Simulation summary

DFT (r2SCAN) gives C on Ga's site with added H near the interface of Al2O3 on cation-terminated In0.5Ga0.5As(001) (2.9 Å deep in In$_{0.5}$Ga$_{0.5}$As, from interface 1 at its cation-terminated top (001) face bordering Al$_{2}$O$_{3}$) (remark: one site in one model; one charge is only metastable; the defect moves or rebonds away from this site; the same calculation in HSE06 missed its lab check) an energy of the +2/+1 transition level relative to the valence-band edge of In$_{0.5}$Ga$_{0.5}$As of 0.43 eV.